Simulation summary

Experiment gives Fe3B (amorphous) a Young's modulus of 178 GPa. With MACE-MPA-0 (machine-learned potential), we obtain for triiron boride (space group I-42m) an isotropic shear modulus μ (Hill approximation) of 104.1 GPa, a polycrystalline Young's modulus (Hill) of 265.8 GPa, an elastic tensor component C<sub>11</sub> of 289.8 GPa, an elastic tensor component C<sub>12</sub> of 183.1 GPa, an elastic tensor component C<sub>13</sub> of 116.8 GPa and an elastic tensor component C<sub>33</sub> of 371.7 GPa. Calculations on HfPtIn<sub>5</sub> (space group P4/mmm) with PET-OMat-S (machine-learned potential) yield an isotropic shear modulus μ (Hill approximation) of 21.65 GPa, a polycrystalline Young's modulus (Hill) of 59.32 GPa, an elastic tensor component C<sub>11</sub> of 118.4 GPa, an elastic tensor component C<sub>12</sub> of 41.60 GPa, an elastic tensor component C<sub>13</sub> of 66.69 GPa and an elastic tensor component C<sub>33</sub> of 98.93 GPa. Calculations on Cd2SeTe (space group R3m) with Stillinger-Weber (force field) yield an isotropic shear modulus μ (Hill approximation) of 24.21 GPa, a polycrystalline Young's modulus (Hill) of 62.06 GPa, an elastic tensor component C<sub>11</sub> of 81.47 GPa, an elastic tensor component C<sub>12</sub> of 31.41 GPa, an elastic tensor component C<sub>13</sub> of 28.72 GPa and an elastic tensor component C<sub>33</sub> of 86.11 GPa. With PET-OMat-S (machine-learned potential), we obtain for InGa<sub>3</sub>As<sub>2</sub>Bi<sub>2</sub> (space group Pmm2) an isotropic shear modulus μ (Hill approximation) of 22.46 GPa, a polycrystalline Young's modulus (Hill) of 57.03 GPa, a VRH Poisson's ratio of 0.270, a speed of sound (longitudinal, polycrystalline) of 3.399 km s⁻¹, a speed of sound (shear waves, polycrystal) of 1.909 km s⁻¹ and a Debye characteristic temperature from elastic data of 203.4 K. Calculations on BeFe<sub>2</sub>Si (space group P4/mmm) with vdW-DF2 (remark: doubtful: differences from other cells or methods may come from unequal k-meshes, smearings or other settings) yield an isotropic shear modulus μ (Hill approximation) of 100.5 GPa, a polycrystalline Young's modulus (Hill) of 256.6 GPa, an elastic tensor component C<sub>11</sub> of 287.9 GPa, an elastic tensor component C<sub>12</sub> of 137.6 GPa, an elastic tensor component C<sub>13</sub> of 141.1 GPa and an elastic tensor component C<sub>33</sub> of 313.8 GPa. Calculations on Ba<sub>4</sub>Zr<sub>3</sub>O<sub>10</sub> (space group I4/mmm) with rigid-ion Morse (force field) yield an isotropic shear modulus μ (Hill approximation) of 73.86 GPa, a polycrystalline Young's modulus (Hill) of 188.8 GPa, an elastic tensor component C<sub>11</sub> of 324.0 GPa, an elastic tensor component C<sub>12</sub> of 68.06 GPa, an elastic tensor component C<sub>13</sub> of 60.59 GPa and an elastic tensor component C<sub>33</sub> of 258.7 GPa. With SevenNet-l3i5 (machine-learned potential), we obtain for Ru<sub>6</sub>Rh<sub>6</sub>CuNi<sub>3</sub> (space group Fmm2) an isotropic shear modulus μ (Hill approximation) of 64.84 GPa, a polycrystalline Young's modulus (Hill) of 179.3 GPa, a VRH Poisson's ratio of 0.383, a speed of sound (longitudinal, polycrystalline) of 5.496 km s⁻¹, a speed of sound (shear waves, polycrystal) of 2.394 km s⁻¹ and a Debye characteristic temperature from elastic data of 338.7 K. Calculations on RbSrSb (space group P6<sub>3</sub>/mmc) with MACE-MPA-0 (machine-learned potential) yield an isotropic shear modulus μ (Hill approximation) of 16.19 GPa, a polycrystalline Young's modulus (Hill) of 40.24 GPa, an elastic tensor component C<sub>11</sub> of 47.46 GPa, an elastic tensor component C<sub>12</sub> of 18.65 GPa, an elastic tensor component C<sub>13</sub> of 16.37 GPa and an elastic tensor component C<sub>33</sub> of 38.61 GPa. With PET-MAD-S 1.6 (machine-learned potential), we obtain for BeZnPb<sub>2</sub>As<sub>4</sub> (space group P1) an isotropic shear modulus μ (Hill approximation) of 31.20 GPa, a polycrystalline Young's modulus (Hill) of 78.98 GPa, a highest Γ-point phonon frequency of the simulation cell of 517.0 cm-1, an energy per atom referenced to the I-42m atomic arrangement of 17.26 meV per atom, a VRH Poisson's ratio of 0.266 and a speed of sound (longitudinal, polycrystalline) of 3.871 km s⁻¹. With SevenNet-l3i5 (machine-learned potential), we obtain for Co<sub>3</sub>Pt<sub>2</sub>Ni (space group P3m1) an isotropic shear modulus μ (Hill approximation) of 67.18 GPa, a polycrystalline Young's modulus (Hill) of 183.9 GPa, an elastic tensor component C<sub>11</sub> of 316.9 GPa, an elastic tensor component C<sub>12</sub> of 204.1 GPa, an elastic tensor component C<sub>13</sub> of 170.2 GPa and an elastic tensor component C<sub>33</sub> of 377.2 GPa. Calculations on Pb<sub>3</sub>CdSeTe<sub>3</sub> (space group Cm) with GFN1-xTB (tight binding) yield an isotropic shear modulus μ (Hill approximation) of 28.65 GPa, a polycrystalline Young's modulus (Hill) of 75.92 GPa, a VRH Poisson's ratio of 0.325, a speed of sound (longitudinal, polycrystalline) of 3.573 km s⁻¹, a speed of sound (shear waves, polycrystal) of 1.819 km s⁻¹ and a Debye characteristic temperature from elastic data of 198.3 K. In experiments on HgS (cinnabar, P3121), the longitudinal speed of sound is 2.4 km/s and the transverse speed of sound is 1.27 km/s. Calculations on wurtzite HgS (space group P63mc) with r2SCAN+D3(BJ) yield an isotropic shear modulus μ (Hill approximation) of 13.88 GPa, a polycrystalline Young's modulus (Hill) of 38.69 GPa, an energy relative to the P3221 phase of 35.99 meV per atom, a VRH Poisson's ratio of 0.394, a speed of sound (longitudinal, polycrystalline) of 3.249 km s⁻¹ and a speed of sound (shear waves, polycrystal) of 1.361 km s⁻¹. Calculations on Ba2AuN (space group Cmcm) with MACE-MPA-0 (machine-learned potential) yield an isotropic shear modulus μ (Hill approximation) of 11.36 GPa, a polycrystalline Young's modulus (Hill) of 30.87 GPa, an energy relative to the R-3m phase of -13.29 meV per atom, a VRH Poisson's ratio of 0.359, a speed of sound (longitudinal, polycrystalline) of 2.708 km s⁻¹ and a speed of sound (shear waves, polycrystal) of 1.270 km s⁻¹. Calculations on Rh8Au (space group I4/mmm) with GFN1-xTB (tight binding) yield an isotropic shear modulus μ (Hill approximation) of 56.66 GPa, a polycrystalline Young's modulus (Hill) of 154.0 GPa, an elastic tensor component C<sub>11</sub> of 255.0 GPa, an elastic tensor component C<sub>12</sub> of 146.9 GPa, an elastic tensor component C<sub>13</sub> of 141.3 GPa and an elastic tensor component C<sub>33</sub> of 267.4 GPa. Calculations on LiScNbCoCu<sub>2</sub>Al<sub>3</sub> (space group Pm) with PET-OMat-S (machine-learned potential) yield an isotropic shear modulus μ (Hill approximation) of 42.36 GPa, a polycrystalline Young's modulus (Hill) of 111.4 GPa, a VRH Poisson's ratio of 0.315, a speed of sound (longitudinal, polycrystalline) of 5.621 km s⁻¹, a speed of sound (shear waves, polycrystal) of 2.922 km s⁻¹ and a Debye characteristic temperature from elastic data of 392.0 K. With PET-OMAD-S (machine-learned potential), we obtain for LaAg<sub>5</sub> (space group F-43m) an isotropic shear modulus μ (Hill approximation) of 29.39 GPa, a polycrystalline Young's modulus (Hill) of 79.13 GPa, an elastic tensor component C<sub>11</sub> of 117.1 GPa, an elastic tensor component C<sub>12</sub> of 70.11 GPa, an elastic tensor component C<sub>44</sub> of 34.14 GPa and a VRH Poisson's ratio of 0.346. Calculations on Ca<sub>2</sub>Ni<sub>4</sub>AgP<sub>3</sub> (space group P-4m2) with PET-OMat-S (machine-learned potential) yield an isotropic shear modulus μ (Hill approximation) of 31.72 GPa, a polycrystalline Young's modulus (Hill) of 86.93 GPa, an elastic tensor component C<sub>11</sub> of 161.4 GPa, an elastic tensor component C<sub>12</sub> of 63.83 GPa, an elastic tensor component C<sub>13</sub> of 98.39 GPa and an elastic tensor component C<sub>33</sub> of 172.8 GPa. Calculations on manganese(II) carbodiimide (space group P-6m2) with SevenNet-l3i5 (machine-learned potential) yield an isotropic shear modulus μ (Hill approximation) of 15.59 GPa, a polycrystalline Young's modulus (Hill) of 43.25 GPa, a highest Γ-point phonon frequency of the simulation cell of 2157 cm-1 and a VRH Poisson's ratio of 0.387. Calculations on Ti<sub>2</sub>TaMoNi<sub>2</sub> (space group P4mm) with EAM (force field) (remark: doubtful: it relaxed to a cell whose proportions differ from the given one's by over 8%) yield an isotropic shear modulus μ (Hill approximation) of 50.62 GPa, a polycrystalline Young's modulus (Hill) of 135.8 GPa, an elastic tensor component C<sub>11</sub> of 180.3 GPa, an elastic tensor component C<sub>12</sub> of 119.7 GPa, an elastic tensor component C<sub>13</sub> of 129.4 GPa and an elastic tensor component C<sub>33</sub> of 164.7 GPa. Calculations on Li<sub>2</sub>AgIn (space group F-43m) with PET-OMat-S (machine-learned potential) yield an isotropic shear modulus μ (Hill approximation) of 19.05 GPa, a polycrystalline Young's modulus (Hill) of 49.50 GPa, an elastic tensor component C<sub>11</sub> of 51.40 GPa, an elastic tensor component C<sub>12</sub> of 35.93 GPa, an elastic tensor component C<sub>44</sub> of 34.26 GPa and a VRH Poisson's ratio of 0.299. With MACE-MPA-0 (machine-learned potential), we obtain for Ti<sub>7</sub>In<sub>4</sub> (space group R-3m) an isotropic shear modulus μ (Hill approximation) of 24.13 GPa, a polycrystalline Young's modulus (Hill) of 65.69 GPa, an elastic tensor component C<sub>11</sub> of 118.7 GPa, an elastic tensor component C<sub>12</sub> of 64.97 GPa, an elastic tensor component C<sub>13</sub> of 41.67 GPa and an elastic tensor component C<sub>33</sub> of 179.0 GPa. With MACE-MPA-0 (machine-learned potential), we obtain for Pd<sub>6</sub>Co (space group C2/m) an isotropic shear modulus μ (Hill approximation) of 55.97 GPa, a polycrystalline Young's modulus (Hill) of 150.1 GPa, a VRH Poisson's ratio of 0.341, a speed of sound (longitudinal, polycrystalline) of 4.574 km s⁻¹, a speed of sound (shear waves, polycrystal) of 2.247 km s⁻¹ and a Debye characteristic temperature from elastic data of 305.1 K. Calculations on ordered PbS<sub>0.6</sub>Se<sub>0.4</sub> (space group Immm) with PET-MAD-S 1.6 (machine-learned potential) yield an isotropic shear modulus μ (Hill approximation) of 25.33 GPa, a polycrystalline Young's modulus (Hill) of 65.47 GPa, a VRH Poisson's ratio of 0.292, a speed of sound (longitudinal, polycrystalline) of 3.352 km s⁻¹, a speed of sound (shear waves, polycrystal) of 1.816 km s⁻¹ and a Debye characteristic temperature from elastic data of 198.9 K. Calculations on gallium orthovanadate (space group Pnc2) with GGA-PBEsol yield an isotropic shear modulus μ (Hill approximation) of 65.62 GPa, a polycrystalline Young's modulus (Hill) of 176.7 GPa, a VRH Poisson's ratio of 0.346, a speed of sound (longitudinal, polycrystalline) of 7.295 km s⁻¹ and a speed of sound (shear waves, polycrystal) of 3.538 km s⁻¹.